- the 180° domain wall on (010) in polar orthorhombic (Pca21) Hf0.750Zr0.250O2, with the tetragonal pattern reversed and the polar layers in register, which is locally Pbca, one random arrangement of 168 sites: PBEsol on r2SCAN+rVV10 geometries (remark: not checked against measurements) DW energy -28 mJ/m², mean barrier for the wall to move one step, held flat (with oxygen crossing the cation plane) 249 mJ/m²
- beta-Si3N4 (space group P63/m), Nb on Si's site, charge +1, atom: Si with 4 N at 1.72 to 1.75 Å, 3.0 Å from the defect: r2SCAN ΔSCF (remark: such values missed their lab check; the frozen core may make Si's shifts 10 to 20% too large) binding-energy shift of the Si 2p photoemission peak from its position in the defect-free material 0.57 eV, Si 2p initial-state CLS vs. defect-free bulk 0.63 eV, ΔE$_{B}$(Si 2p) due to final-state effects (vs. the pristine host) -0.06 eV
- Ru$_{2}$Si (space group Pnma, no. 62), V_Ru-V_Si divacancy: DFT (r2SCAN) (remark: this method missed its lab check on diffusion in compounds; its lowest form is 2 × Ru vacancy plus Ru on Si's site; a lower path may exist; uses lower magnetic states in which it wasn't relaxed) E$_{sp}$ − E$_{unrec}$ (∥ b), saddle point minus unreconstructed defect 1.55 eV, activation energy for migration along [001] 2.18 eV, defect formation energy plus migration barrier along the c axis, stoichiometric crystal at 300 °C 5.61 eV, migration barrier along the c axis relative to the lowest metastable state on the path 1.78 eV, saddle-point energy relative to the unreconstructed defect, along c 1.64 eV
- InGaZnO$_{4}$ in a low-density amorphous state at 5.24 g/cm³, O atom (bonded to 3 Zn; 3.44 Å from the defect) at an O vacancy (charge +2; the missing O was bonded to 1 In, 1 Ga and 1 Zn; nearest metals In at 1.8 Å, Zn at 2.1 Å, Ga at 2.5 Å, Zn at 2.8 Å and Zn at 3.1 Å): HSE06 on r2SCAN geometries (remark: such values missed their lab check; a learned potential made the glass; includes a lasting rearrangement of the glass) nuclear quadrupole coupling constant C_Q of ¹⁷O 5.18 MHz
- amorphous Al$_{2}$O$_{3}$ with 7.2 OH/nm², reaction [C4H12NSi]* + Mo(CO)6 → [C4H12NSi]Mo(CO)5* + CO at a full inhibitor layer of bis(dimethylamino)dimethylsilane (bound by SiMe2(NMe2)2 + H* → SiC4H12N* + C2H7N; 1.8 per nm²), 1.11 nm² supercell, gas pressure 10 Pa: transition-state theory on ωB97M-V//r2SCAN+rVV10 (remark: not checked against measurements; an unconfirmed saddle; one patch of a glass that a learned potential made; the slab has a lower form; with estimated vibrations) base-10 logarithm of the per-site net rate in s⁻¹ at 150 °C, assuming no competing reactions -17.6, base-10 logarithm of the per-site net rate in s⁻¹ at 250 °C, assuming no competing reactions -14.4, base-10 logarithm of the per-site net rate in s⁻¹ at 350 °C, assuming no competing reactions -12.2
- clean Mo(110), ordered monolayer of the alcohol C18H38O (R-OH → RO* + ½ H2, R = octadecyl), surface density 4.09 molecules per nm², 2 in each cell: BEEF-vdW on rev-vdW-DF2 geometries (remark: not checked against measurements) monolayer formation energy per molecule from the uncoated substrate and the vapor (negative values favorable) -2.59 eV, work function Φ of the uncoated substrate 4.80 eV
- layer-ordered wurtzite AlN with B on 16.7% of cation sites, all in every second (0001) cation layer, Al$_{40}$B$_{8}$N$_{48}$ periodic cell, no epitaxial constraint, relaxed lattice: r2SCAN+rVV10 effective coordination of Al atoms 4.0, average bond distance of Al to its bonded neighbors 1.878 Å, effective coordination of B atoms 3.5, average bond distance of B to its bonded neighbors 1.595 Å, effective coordination of N atoms 3.4, average bond distance of N to its bonded neighbors 1.790 Å
- clean Pt(111), Ru atom (in C5H5Ru; bonded to 5 C, and to 4 Pt of the surface) of the adsorbed product of the step RuCp2 → Ru(C5H5)* + C5H5*, at a coverage of 0.94/nm²: r2SCAN on r2SCAN+rVV10 geometries (remark: the program warned about the relaxation's electronic state; the product may have lower forms) ground-state q$_{Bader}$(Ru) 0.56 e, atoms-in-molecules (AIM) charge on Ru with the core vacancy present and its charge counted 0.23 e, change in adsorbate Bader electron population from the ground state to the core-hole state (overestimates electron transfer) 1.14
- amorphous indium gallium oxide with an atomic In:Ga ratio of 2:1, Ga atom (bonded to 4 O; to 5 O without the defect; 3.54 Å from the defect) at an O vacancy (charge +2; the missing O was bonded to 2 In and 1 Ga; nearest metals Ga at 1.8 Å, In at 2.5 Å, In at 2.6 Å, In at 2.9 Å and In at 3.4 Å): DFT (r2SCAN) (remark: not checked against measurements; a learned potential made the glass; includes a lasting rearrangement of the glass; without the cell's charged background, about 0.2 eV higher per unit of positive charge; with the core hole its sign may differ) ΔE$_{B}$(Ga 1s, initial state) with respect to the pristine-film Ga average 0.27 eV, initial-state Ga 1s core-level binding energy shift relative to the same atom in the defect-free structure 0.34 eV
- TiI4 on a (2×2)-O overlayer at fcc hollows on Ir(111), θ_O = 1/4 ML, 0.98 intact molecules per nm²: rev-vdW-DF2 (remark: not checked against measurements; at best metastable, as a reacted form is lower in r2SCAN+rVV10; a bond of the surface opens) adsorption energy E$_{ads}$ (negative = exothermic) -3.89 eV
- Ti at the coincidence interface of Mo(110) with N-terminated TiN(111), one solute atom per 0.98 nm², matched at 14:13 surface cells, rotated by 0.8°, TiN strained by 0.2% and -2.7%: DFT (r2SCAN) (remark: not checked against measurements; an idealized interface, with no sites tried inside the TiN) min E$_{seg}$ vs. substitutional solute in bulk Mo (E$_{seg}$ < 0: segregation favored) -1.33 eV
- aqueous oxidation of the Si-Si bond of SiH2(OH)-SiH2CH3 (a cluster model of carbon-doped silicon) by H2O2, 3 extra explicit H2O, [etchant] = 1 M, multistep oxidation pathway: LC-ωPBE-D3(BJ)/SMD//B3LYP-D4 (remark: this method missed its lab check) relative Gibbs energy of the pre-reactive complex (25 °C, separated reactants as zero) 26.9 kJ mol⁻¹, Gibbs energy change at 25 °C on going from the separated reactants to transition state 1 (Si-O formation accompanied by 2 H transfers) 88.8 kJ mol⁻¹, Gibbs free energy of the intermediate (adduct) relative to the separated reactants at 25 °C 90.4 kJ mol⁻¹, free energy of the second transition state (Si–O bond forming, Si–Si and O–O bonds breaking, hydrogen transfer) with respect to the isolated reactants at 25 °C 133.1 kJ mol⁻¹, ΔG$_{PC}$ relative to isolated reactants (T = 25 °C) -517.1 kJ mol⁻¹